* (11-23)-oriented LaIr3Si7 surface (space group R-3c), terminated by Si over 2 Si, from the bulk band edges: HSE06 E_vac − E_VBM 4.44 eV
* C20H26O16Zn2 (space group P-1), (1-10) surface, ending in HO (out of CH3O2) over H3O, from the bulk band edges: r2SCAN+rVV10 E_vac − E_VBM 5.77 eV
* (100)-oriented Ag2SnTe2S surface (space group Cmc21), terminated by Te over Ag, from the bulk band edges: HSE06 E_vac − E_VBM 5.32 eV
* Ni3Sn(PO4)4 (space group Pm), (010) surface, ending in O over O and NiSnP2O4, from the bulk band edges: HSE06 E_vac − E_VBM 8.44 eV